First-principles data

Task: estimate the r²SCAN result for Zr₂WB₆ in P6/mmm, hexagonal.
Answer: density 8.19 g/cm³, energy above competing phases 99 meV/atom, cohesive energy 7.01 eV/atom and states at Fermi level 0.26 per eV per atom